| Compound | Case | Theory | Remark | Result |
|---|---|---|---|---|
| Si₃Ge:Mg (P-4m2, [Mg] = 7.5×10²⁰ cm⁻³, 2.08% of Si sites) | long-range-ordered alloy, q = 0 dopant with periodic images, nearest neighbors 2 Si and 2 Ge, r2SCAN lattice of the undoped host, site point group mm2, no SOC | HSE06 on r²SCAN geometries | not checked against measurements; its carriers are neither clearly free nor bound; the valence band edge is ill-defined | shift on doping of the fourth-lowest level into which the valence band edge splits (minority spin) 0.470 eV; spectral weight of the fourth-lowest level into which the valence band edge splits (minority spin) 31 % |
| Fd-3m Ge with [O_Ge] = 1.4×10²¹ cm⁻³ (3.12% of lattice sites) | periodic array of neutral dopants, at the undoped r2SCAN lattice, site symmetry mm2, no spin-orbit coupling, conduction band edge taken at L | LAK on r²SCAN geometries | not checked against measurements; the host is distorted throughout the cell; another form is close in energy, and other methods may prefer it; its carriers are neither clearly free nor bound; the valence band edge is ill-defined | shift on doping of the fourth-lowest level into which the valence band edge splits 0.766 eV; spectral weight of the fourth-lowest level into which the valence band edge splits 23 % |